Simulation summary

We ran GGA-PBEsol on Sn₂CdPb₂SeTe₄ [Amm2, No. 38] (remark: doubtful: the cell and its end members may not have kept one structure) and found that its enthalpy of mixing ΔH_mix from the I4/mmm end members Sn₂Pb₃SeTe₄ and Sn₂Cd₃SeTe₄ is 6.891 meV/atom.